We ran PBEsol (partly with r2SCAN force constants) + T-matrix and Boltzmann transport on an iron substitutional on silicon in zinc-blende GeSi (ordered model, charge -2, 4 unpaired electrons, no free-carrier scattering, 1e20 defects/cm³) (remark: the same calculation in r2SCAN missed its lab check on dopants that give free carriers; leaves out scattering by the defect's spin or reorientation; the real, disordered material conducts heat much less well; sensitive to a small gap between the defect's levels) and found that its lattice thermal conductivity at 300 K (with only the defect's mass change) is 93.6 W/(m K) and its lattice thermal conductivity at 300 K (with only the defect's force-constant change) is 42.1 W/(m K).

We ran r2SCAN + T-matrix and Boltzmann transport on a molybdenum substitutional on aluminum in AlSb (charge +1, 2 unpaired electrons, no free-carrier scattering) (remark: this method missed its lab check on dopants that give free carriers; the defect's scattering is probably a little low; leaves out scattering by the defect's spin or reorientation) and found that its lattice thermal conductivity at 300 K (1e17 defects/cm³) is 62.7 W/(m K), its lattice thermal conductivity at 300 K (1e18 defects/cm³) is 61.5 W/(m K), its lattice thermal conductivity at 300 K (1e19 defects/cm³) is 52.7 W/(m K), its lattice thermal conductivity at 300 K (1e20 defects/cm³) is 28.5 W/(m K) and its lattice thermal conductivity at 300 K (1e21 defects/cm³) is 10.2 W/(m K).

We ran r2SCAN + T-matrix and Boltzmann transport on an iron interstitial in GaN (charge +3, 5 unpaired electrons, no free-carrier scattering, 1e20 defects/cm³, averaged over directions) (remark: this method missed its lab check on dopants that give free carriers; the defect's scattering is probably a little low; leaves out scattering by the defect's spin or reorientation) and found that its lattice thermal conductivity at 300 K (with only the defect's force-constant change, as if it had no mass) is 103 W/(m K).

We ran PBEsol (partly with r2SCAN force constants) + T-matrix and Boltzmann transport on a gold substitutional on gallium in β-Ga2O3 (space group C2/m, #12) (octahedral Ga site, neutral, averaged over directions) (remark: the same calculation in r2SCAN missed its lab check) and found that its lattice thermal conductivity at 300 K (1e17 defects/cm³) is 17.0 W/(m K), its lattice thermal conductivity at 300 K (1e18 defects/cm³) is 16.9 W/(m K), its lattice thermal conductivity at 300 K (1e19 defects/cm³) is 16.4 W/(m K), its lattice thermal conductivity at 300 K (1e20 defects/cm³) is 13.5 W/(m K) and its lattice thermal conductivity at 300 K (1e21 defects/cm³) is 7.16 W/(m K).